rev-vdW-DF2 predicts that the band of the Si-O stretch of OH bonded to Si (mixed with the motion of the slab's own bonds; the lower in wavenumber of 2 such; 4 modes per cell) at the reacting site before the step O-H* + SiMe3(NMe2) → O-SiMe2(NMe2)* + CH4 on amorphous SiO₂ surface model (OH coverage = 4.1 nm⁻²) (1.5 nm² surface cell) (remark: one small patch, and a learned potential made the glass) has a mean length of the bonds involved in the stretch of 1.635 Å.